Formula; Symmetry; System; Theory; E_f [eV]
Cu2HgI4; P-42m; neutral hydrogen in an interstitial position (H_i), supercell size: 28 atoms, reference: pure elements; r2SCAN+D3(BJ)-ATM; 1.06
Ge6Ir7Y4; Im-3m; neutral yttrium on the iridium site (YIr) (4-fold site), supercell size: 34 atoms, reference: pure elements; DFT-PBEsol; 2.11
AlGaZr; Pnma; neutral interstitial zirconium (Zr_i), supercell size: 24 atoms, reference: pure elements; DFT-PBEsol; 6.06
MoNi8; I4/mmm; neutral molybdenum on the nickel site (MoNi) (next to 2 Mo and 10 Ni), Mo-rich environment, 27 atoms per supercell; DFT-PBEsol; 0.55